DFT results

formula, space group, method, Pugh's ratio B/G, longitudinal acoustic velocity [km/s], transverse speed of sound [km/s], average sound speed v_avg [km/s], Debye temperature (Θ_D) [K], glass limit of κ_lat [W/m-K]
AuBa2CuSb2, No. 187, r2SCAN+rVV10, 1.64, 3.61, 2.09, 2.32, 223, 0.45